Calculated properties

Calculations on trigonal cadmium magnesium telluride CdMg5Te6 (P3m1) with DFT-LDA yield a volume of 32.3 Å³/atom.